Computed values

| Crystal | Space group | System | Method | Remark | Result |
|---|---|---|---|---|---|
| Ta₃W₄Mo(110) | P4/mmm | film thickness 4.5 Å | DFT (r2SCAN) | - | work function 4.68 eV |
| Au₂Zn₂Al | Cmc2₁ | - | PET-OMat-S (machine-learned potential) | without LO-TO splitting | top zone-centre optical mode 276 1/cm |